A Si$_\text{Hf}$-Ta$_\text{Hf}$ pair in HfO$_{2}$ (space group Pca2$_{1}$) (charge -2, spin 1/2, about C1 symmetry, nucleus: O with 3 Hf at 2.09 to 2.25 Å and 1 Ta at 2.21 Å, 2.21 Å from the atom with the most spin) was studied in PBEsol on HSE06 geometries (remark: the electron may be partly the host's own), where its isotropic ¹⁷O hyperfine coupling a equals 0.90 MHz, its axial ¹⁷O hyperfine coupling b (A∥ = a + 2b) equals -3.71 MHz, its quadrupole coupling eQVzz/h of ¹⁷O equals -1.73 MHz and its net spin on the atom (in its Voronoi cell) equals 0.036 electrons.